Calculations on FeCo6Ni5 (001) [Immm, #71] (5.2 Å thick film) with r2SCAN yield a magnetization M of 1.54 μB per atom.
Calculations on MgZr3Co3Ru [Cm] with r2SCAN yield a magnetization M of 0.22 μB per atom.
Calculations on the (10-10) surface of Rb2LiTiCl6 [P-3m1] (6.0 Å film) with SOGGA yield a magnetization M of 0.10 μB per atom.
Calculations on La3Fe2N3P2 (100) [I4/mmm, #139] (3.8 Å thick film) with PBEsol yield a magnetization M of 0.20 μB per atom.
Calculations on LiCrSe2 (11-20) [R-3m, #166] (7.3 Å thick film) with r2SCAN yield a magnetization M of 0.75 μB per atom.
Calculations on the (110) facet of tetrataenite (FeNi) (7.0 Å thick film) with PBEsol+SOC yield a magnetization M of 1.67 μB per atom.
Calculations on ZrMn6Ge6 (10-11) [P6/mmm, #191] (3.8 Å thick film) with r2SCAN yield a magnetization M of 1.71 μB per atom.
With GAM, we obtain for a (11-20) film of PdNi (~8 Å thick, outermost Pd replaced by Ru) a magnetization M of 0.87 μB per atom.